Calculated properties

ordered Mg₀.₅Zn₀.₅SiN₂ (Pc, No. 7)
functional: GGA-PBE
energy of mixing from ZnSiN2 and MgSiN2 in the Pna21 structure: -4.567 meV/atom

ordered Mg₀.₇₅Zn₀.₂₅SiN₂ (P1, No. 1)
functional: B3LYP
remark: doubtful: it includes the strain energy of another functional's geometry
energy of mixing from ZnSiN2 and MgSiN2 in the Pna21 structure: -2.854 meV/atom

ordered Mg₀.₂₅Zn₀.₇₅SiN₂ (P1, No. 1)
functional: GGA-PBE
remark: doubtful: it includes the strain energy of another functional's geometry
energy of mixing from ZnSiN2 and MgSiN2 in the Pna21 structure: 0.042 meV/atom